DFT results

1. bixbyite In2O3 [Ia-3], Mg_{In}-Si_{In} pair: DFT-r2SCAN (remark: the host may rearrange around Mg_In–Si_In(+2)) transition level above valence band (+2/+1) -0.10 eV
2. BaAg2GeSe4 [I222], K on Ba's site: DFT-HSE06 transition level above valence band (0/-1) 0.04 eV, transition level below conduction band (0/-1) 0.89 eV
3. anatase TiO2 [I41/amd], Al on Ti's site next to Y on Ti's site: DFT-HSE06 (remark: the host may rearrange around Al_Ti–Y_Ti(+1); a lower state of Al_Ti–Y_Ti(+1) may be missing; the host may rearrange around Al_Ti(+1); the host may rearrange around Y_Ti(+1)) binding energy (positive if they attract) (Fermi level at the host's own trapped hole's level) 0.75 eV
4. Zn3P2S8 [P-4n2], S_{Zn} defect, site multiplicity 4, Wyckoff letter h, frac. coords 0 0.5 0.02: DFT-HSE06 transition level above valence band (+1/0) 0.18 eV, transition level below conduction band (+1/0) 3.28 eV, transition level above valence band (0/-1) 1.65 eV, transition level below conduction band (0/-1) 1.81 eV, transition level above valence band (-1/-2) 1.86 eV, transition level below conduction band (-1/-2) 1.60 eV
5. (001) SrNiSn3 surface [I4mm], top layer Sr, then Sn: DFT-r2SCAN work function 2.50 eV
6. MoO3-II [P21/m], Ni on Mo's site, in equilibrium with the phases into which the crystal would decompose: r2SCAN+rVV10 with HSE06 band edges formation energy with Fermi level at valence band top (charge +1) 2.55 eV, formation energy with Fermi level at valence band top (charge 0) 3.72 eV, formation energy with Fermi level at valence band top (charge -1) 6.01 eV, formation energy with Fermi level at valence band top (charge -2) 8.68 eV, formation energy with Fermi level at valence band top (charge -3) 11.80 eV, formation energy with Fermi level at valence band top (charge -4) 15.94 eV
7. RbNaZn2P2 [P-3m1], C_{P} defect, Δμ at the growth limit of lowest defect ΔHf: r2SCAN with HSE06 band edges formation energy with Fermi level in mid gap 2.66 eV
8. (11-1) CsSb2F7 surface [C2/c], top layer F, then F, from the bulk band edges: DFT-r2SCAN ionization energy 7.05 eV
9. CaGa2Se4 [I422], N on Se's site, in the growth that favours it most: r2SCAN+rVV10 with HSE06 band edges formation energy with Fermi level at valence band top (charge +1) 2.75 eV, formation energy with Fermi level at valence band top (charge 0) 3.08 eV, formation energy with Fermi level at valence band top (charge -1) 3.73 eV
10. Li4GeO4 [Cmcm], N on O's site, site 8f at 0 0.2 0.51: r2SCAN with HSE06 band edges unpaired electrons (charge +1) 2, unpaired electrons (charge 0) 1, unpaired electrons (charge -1) 0.00
11. ZnTe, Cl migration by the interstitial mechanism, zinc-blende, charge +1: RPA+ on HSE06's orbitals (remark: The final single points moved r2SCAN's barrier by -0.15 eV, so it depends on the k-points, or on which electronic state a run finds; this method missed its lab check) migration barrier (in all three dimensions) 0.53 eV
12. BiAl2S4 [P4/nnc], N_{S} defect, Δμ at the growth limit of lowest defect ΔHf: r2SCAN with HSE06 band edges (remark: further charges may be stable) formation energy with Fermi level in mid gap 1.86 eV